DFT results

Experiment gives the (001) surface of KCl (Fm-3m) a surface energy of 0.11 J/m² ((001) face, extrapolated to 0 K, cleavage or contact angle). Within PBE+D3, KCl(001) (18.7 Å film) (remark: doubtful: it includes the strain energy of another functional's geometry) is found to have an E_surf of 0.2 J m⁻².